- PbSiGe2 (P3m1): r2SCAN volume 26 Å³/atom
- LuLaTe6, freestanding sheet: LDA density of states within about 0.2 eV of the Fermi level 0.251 states/eV per atom
- HfTi2N3 (C2/m): SCAN theoretical band gap 0.0 eV
- BVO4 (I-4), at 4 GPa: RPBE theoretical smallest direct gap 3.057 eV
- CoFe3 (P4/mmm), ε_biax = +0.75% in the (001) plane: MACE-MPA-0 (machine-learned potential) energy relative to the unstrained cell 1.275 meV/atom, mean in-plane stress, positive in tension 2.322 GPa
- KCl (P63/mmc): r2SCAN (remark: doubtful: it includes the strain energy of another functional's geometry) energy relative to the rocksalt structure 65.54 meV/atom
- PtGe2Se3 (Immm): SevenNet-l3i5 (machine-learned potential) lowest optical phonon at the zone centre (negative if imaginary) -100.0 cm⁻¹
- Ga2AlN3 (P63mc): PET-OMat-S (machine-learned potential) volume 11 Å³/atom